When Sn on Ga's site with added H near the interface of amorphous Al2O3 on β-Ga2O3(-201) (7.0 Å into the β-Ga2O3 from interface 1) is calculated with hybrid DFT (HSE06) (remark: one site in one model; its depth differs with its charge; not checked against measurements), the binding energy (positive if bound) relative to interstitial H 4.3 Å into the β-Ga2O3 (Fermi level at the VBM of β-Ga2O3) is -0.46 eV, the binding energy (positive if bound) relative to interstitial H 4.3 Å into the β-Ga2O3 (Fermi level at mid-gap of β-Ga2O3) is -0.46 eV and the binding energy (positive if bound) relative to interstitial H 4.3 Å into the β-Ga2O3 (Fermi level at the CBM of β-Ga2O3) is -0.46 eV.